crystal, system, method, remark, "log10 of the net rate per site in s⁻¹, ignoring competing reactions (150 °C)", "log10 of the net rate per site in s⁻¹, ignoring competing reactions (250 °C)", "log10 of the net rate per site in s⁻¹, ignoring competing reactions (350 °C)", "log10 of the net rate per site in s⁻¹, ignoring competing reactions (450 °C)"
a-SiO2 with an OH site density of 4.1 sites/nm², "reaction OH* + HCOOH → O2CH* + H2O, supercell area 1.45 nm², p_gas = 10 Pa", transition-state theory on ωB97M-V//r²SCAN+rVV10, r2SCAN+rVV10 missed its lab check on sticking probabilities; a higher saddle may lie on the way; an unconfirmed saddle; one patch of a glass that a learned potential made; other bonds change too; the slab has a lower form; with estimated vibrations, -2.3, -2.1, -1.9, -1.8